MgSeO4 in Cmcm, (001)-plane biaxial strain: +3%, cell clamped out of plane; PET-MAD-S 1.6 (machine-learned potential); energy relative to the unstrained cell 13.94 meV/atom; mean in-plane stress, positive in tension 5.761 GPa